Calculated properties

Within r²SCAN, ScHfS3 [P-6c2] is found to have a mean Bader charge (Sc) of 1.75 e, a mean Bader charge (Hf) of 2.04 e and a mean Bader charge (S) of -1.26 e. Within r²SCAN, Na5CaH7 [Cmcm] is found to have a mean Bader charge (Na) of 0.82 e, a mean Bader charge (Ca) of 1.49 e and a mean Bader charge (H) of -0.80 e.